Ru6TaMo5Ni4 (No. 42)
functional: HSE06 hybrid DFT
remark: doubtful: it includes the strain energy of another functional's geometry
energy of mixing from Ru3Mo3Ni2 and Ru3Ta3Ni2 in the P4mm structure: -6.952 meV/atom